Computed values

1. hexagonal close-packed Re, pressurized to 8 GPa: PBEsol ΔV/V -1.892 %
2. rutile MgF2 [P42/mnm], at 6 GPa: PBEsol ΔV/V -5.313 %
3. hexagonal VB2, pressurized to 10 GPa: PBEsol ΔV/V -3.120 %
4. graphite (C) [P63/mmc], at 4 GPa: rev-vdW-DF2 ΔV/V -6.853 %
5. wurtzite BeO [P63mc], at 10 GPa: PBEsol ΔV/V -4.128 %
6. PdTe2 [P-3m1], at 3 GPa: PBEsol ΔV/V -3.916 %
7. calcite-type ScBO3 [R-3c], at 4.5 GPa: PBEsol ΔV/V -2.536 %
8. geikielite (MgTiO3) [R-3], at 7.5 GPa: PBEsol ΔV/V -3.911 %
9. α-GeTe [R3m, no. 160], pressurized to 2 GPa: r2SCAN ΔV/V -5.374 %
10. ilmenite-type MgGeO3, pressurized to 8 GPa: PBEsol ΔV/V -4.059 %
11. stishovite (SiO2) [P4_2/mnm, no. 136], pressurized to 2 GPa: PBEsol ΔV/V -0.676 %
12. Nb2C [P-3m1, no. 164], pressurized to 3 GPa: PBEsol ΔV/V -1.243 %
13. LaAuGe [P6_3mc, no. 186], pressurized to 1.5 GPa: r2SCAN ΔV/V -1.780 %
14. CaCN2 [R-3m], at 20 GPa: r2SCAN ΔV/V -17.51 %
15. KNO3 [R3m], at 16 GPa: PBEsol ΔV/V -31.91 %